Sr2CoRuO6 in C2/m by r2SCAN+U -> average volume per atom 12.0 Å3/atom